Calculated properties

According to r2SCAN ΔSCF on r2SCAN+rVV10 geometries, an F atom (bonded to Ta; F-Ta 1.84 Å) of intact adsorbed TaF5 on adsorbate-free Cu(111) (surface coverage 1.14 nm⁻²) (remark: not checked against measurements) has an initial-state part of the F 1s shift (relative to F bonded to Ta in gaseous TaF5, 1.84 Å from its heavy neighbour, after adding the adsorbate-free surface's work function) of -0.51 eV.

According to r2SCAN ΔSCF on r2SCAN+rVV10 geometries, an F atom (in F5Mo; bonded to Mo) of the adsorbed product of the step O-H* + MoF6 → O-MoF5* + HF on hydroxylated α-Al2O3(0001) (15.3 bridging OH/nm²) (surface coverage 0.73 nm⁻²) (remark: not checked against measurements; the product may have lower forms) has an initial-state part of the F 1s shift (relative to F bonded to Mo in gaseous MoF6) of -3.25 eV.